[r2SCAN meta-GGA] Ca5Y3S8 in R-3m: average volume per atom = 22.1 Å^3/atom
[r2SCAN meta-GGA] CaLaNi2In4 in Amm2: average volume per atom = 22.0 Å^3/atom